Simulation summary

Q: What does r2SCAN give for intermetallic LaNi3Al2 (space group P6/mmm, no. 191)?
A: The imaginary dielectric function ε2 (interband only) at 3 eV is 13 and the imaginary dielectric function ε2 (interband only) at 5 eV is 10.

Task: estimate the r2SCAN result for intermetallic RhPdPt (space group Pmmn, no. 59).
Answer: average QTAIM charge of Rh 0.16 e, average QTAIM charge of Pd 0.05 e and average QTAIM charge of Pt -0.21 e

Q: What does r2SCAN give for yttrium scandium zirconium antimonide (YScZr2Sb2) (space group I4mm, no. 107)?
A: The absorption cross section per unit volume of a small sphere in water from 400 to 700 nm is 17 μm²/μm³ and the absorption cross section per unit volume of a small sphere in water from 700 to 1350 nm is 7.5 μm²/μm³.

Q: What does r2SCAN give for intermetallic La2Co3 (space group Cmce, no. 64)?
A: The d ln μ/d ln V of the magnetic moment μ is 0.91 and the bulk modulus under hydrostatic loading is 63.3 GPa.

Q: What does r2SCAN give for NaBO2 (space group R-3c)?
A: The effective hole mass parallel to the ab plane is 1.3 mₑ and the m*h,∥c is 6.7 mₑ.

Q: What does r2SCAN give for intermetallic Ca3Ag4 (space group R-3, no. 148)?
A: The Ca 3d contribution to N(EF) in states per eV per Ca atom is 0.39 and the Ag 4d contribution to N(EF) in states per eV per Ag atom is 0.023.

Q: What does r2SCAN+U give for potassium gadolinium copper fluoride (KGdCu2F8) (space group I422, no. 97)?
A: The formation enthalpy is -2.9 eV atom⁻¹.

Task: estimate the r2SCAN result for intermetallic VCr2Ir5 (space group Immm, no. 71).
Answer: average QTAIM atomic volume of V 8.8 Å^3, average QTAIM atomic volume of Cr 9.4 Å^3 and average QTAIM atomic volume of Ir 16.4 Å^3

Q: What does r2SCAN give for CaZrIr (space group P4/nmm)?
A: The zirconium 4d occupation number per atom is 3.2, the occupied Zr 4d band center relative to the Fermi level is -2.54 eV, the iridium 5d occupation number per atom is 8.2 and the occupied Ir 5d band center relative to the Fermi level is -2.88 eV.

Q: What does HSE06 give for potassium barium uranium oxide (KBaUO4) (space group I4mm, no. 107)?
A: The maximum absolute site-projected moment within U spheres is 0.84 μ_B.

Q: What does r2SCAN give for CaAuGa2 (space group Cmcm) (remark: metallic, and in good metals electrons carry most of the heat)?
A: The Pugh's ratio B/G is 1.67, the longitudinal acoustic velocity is 4.14 km/s, the shear sound velocity is 2.39 km/s, the average sound velocity is 2.65 km/s, the ΘD is 293 K and the minimum lattice thermal conductivity is 0.68 W/(m K).

Q: What does r2SCAN give for La9Ga4 (space group I4/m)?
A: The spectral width of the hyperbolic regime is 0.00 eV and the mean interband ε″ (800–2500 nm) is 42.